Computed values

[HSE06] Li2PrBO4 (I-42m) (remark: 4f levels left out): computed E_gap = 5.8 eV
[HSE06] Rb2SnBr4 (Cmmm, no. 65): computed E_gap = 3.4 eV
[r2SCAN+rVV10] TlW2O6F (C2, no. 5): computed E_gap = 3.2 eV
[G0W0 with spin-orbit coupling] KNaHgTe (F-43m): computed E_gap = 2.2 eV
[HSE06] Ca5Bi2Mg2TeI6 (P3m1, no. 156): computed E_gap = 1.9 eV
[HSE06] GeO2 (I41/amd): computed E_gap = 4.5 eV; vs expt.: GeO2 (amorphous): optical gap = 5.6 eV (absorption edge, fused glass)
[HSE06] NdMg2SbO6 (R-3, no. 148) (remark: 4f levels left out): computed E_gap = 5.5 eV
[HSE06] CaGe (P21/c, no. 14): computed E_gap = 0.6 eV
[HSE06] ordered Mg0.5Cd0.5S (R-3m, no. 166): computed E_gap = 2.4 eV
[HSE06] Hf2N2Te (P21/m, no. 11): computed E_gap = 1.8 eV
[HSE06] BeSiB2N4 (I-4, no. 82): computed E_gap = 4.8 eV
[PBE0] CaC2-II (C2/c): computed E_gap = 4.0 eV
[r²SCAN] V5ReSi2 (P-4m2, no. 115): computed E_gap = 0.0 eV
[r²SCAN] NaHfTi2Ta4Bi2 (P4/mmm, no. 123): computed E_gap = 0.0 eV
[HSE06] ZnVF7 (Imma): computed E_gap = 3.4 eV
[r²SCAN] V4Mn2CoSi (R-3m, no. 166): computed E_gap = 0.0 eV
[r²SCAN] Ba4PdPt3Si4 (R3, no. 146): computed E_gap = 0.0 eV
[r2SCAN+U] Ti7Cl16 (P21/c, no. 14): computed E_gap = 0.5 eV
[HSE06] Mg8Ni5O16 (Pmmm, no. 47): computed E_gap = 2.0 eV
[r²SCAN] ScAl2Ge (I4/mmm, no. 139): computed E_gap = 0.0 eV
[DD-r2SCANH with spin-orbit coupling] ordered CdIn0.5Ga0.5GeN3 (P1, no. 1): computed E_gap = 2.2 eV
[HSE06 with spin-orbit coupling] Ag2MgGeSe4 (P-42m, no. 111): computed E_gap = 0.7 eV
[HSE06] LaPaO4 (I41/amd, no. 141): computed E_gap = 4.6 eV
[G0W0 with spin-orbit coupling] silicon(IV) selenide (I-42d, no. 122): computed E_gap = 4.0 eV; vs expt.: SiSe2 (phase not stated): band gap = 2.4 eV